First-principles data

When Ag (001) in contact with V2O5 (001) is calculated with r2SCAN+rVV10 (remark: this method failed a lab check: a work of adhesion's change between two substrates), the work of separation is 0.820 J/m², the work of adhesion (at most twice the metal's surface energy) is 0.815 J/m² and the contact angle is 112 degrees. We ran DFT (r2SCAN) on the (111) surface of Mn3FeCo4 in P4/mmm and found that its work function is 4.36 eV. When 1L-LaOBr/1L-WSe2 is calculated with r2SCAN+rVV10 with HSE06 band edges (remark: this method failed a lab check: barrier for holes), the hole barrier from the lower sheet into the upper is 2.69 eV. We ran r2SCAN+rVV10 on cubic CuS2 (110) with a cubic Na (110) overlayer, coincidence cell 3 and found that its work of separation is 2.47 J/m², its shortest distance across is 2.59 Å and its contact potential is -2.44 eV. When monolayer GaSe on TaSe2 is calculated with r2SCAN+rVV10 with HSE06 band edges (remark: this method failed a lab check: a barrier's change between two contacts, against spectra), the electron barrier is 2.06 eV and the hole barrier is 0.932 eV. When trigonal Pr2O2S (0001) deposited on cubic GaAs (111)A, coincidence cell 2 is calculated with r2SCAN+rVV10 with HSE06 band edges (remark: 4f levels left out), the valence offset (film less substrate) is -2.38 eV and the conduction offset (film less substrate) is 0.187 eV. We ran r2SCAN+rVV10 on trigonal SnSe2 (0001) with a trigonal Ho2O2Se (0001) overlayer and found that its work of separation is 0.522 J/m², its shortest distance across is 3.14 Å and its interface dipole is -0.514 eV. When rhombohedral Sb2Te3 (0001) with a rhombohedral CrGeTe3 (0001) overlayer is calculated with r2SCAN+rVV10, the work of separation is 0.261 J/m², the shortest distance across is 3.86 Å and the interface dipole is -0.0482 eV. We ran r2SCAN+rVV10 with HSE06 band edges on Fm-3m Ar(110) on R3c BaB2O4(11-20) and found that its valence offset (film less substrate) is -4.32 eV and its conduction offset (film less substrate) is -0.635 eV. We ran r2SCAN+rVV10 on Fm-3m YN(100) on Pm-3m SrTiO3(100) and found that its work of separation is 1.38 J/m², its shortest distance across is 2.01 Å and its interface dipole is -1.46 eV. We ran a dielectric-dependent hybrid with spin–orbit coupling on β-Al1.5Ga0.5O3/β-Al0.5Ga1.5O3, strained to β-Al1.5Ga0.5O3 (001) and found that its electron barrier from the first layer into the second is -1.05 eV, its theoretical first layer's gap is 7.04 eV and its theoretical second layer's gap is 5.74 eV. We ran r2SCAN+rVV10 with HSE06 band edges on F-43m InSb(110) on F-43m GaN(110) and found that its valence offset (film less substrate) is 1.82 eV.